{"compound": "ordered Mg0.5Zn0.5Se", "space_group": "P-4m2, no. 115", "system": "K interstitial defect (K_i), an ordered alloy", "method": "DFT-HSE06", "shortest K–Mg bond length, q = +1 [Å]": 2.80, "shortest K–Se bond length, q = 0 [Å]": 2.89}